Formula	Space group	Method	Remark	Energy of mixing from Ag4TeSe5 and Ag4TeS5 in the I4/m structure [meV/atom]
Ag4TeSeS4	Cm	DFT-HSE06	doubtful: it includes the strain energy of another functional's geometry	-0.834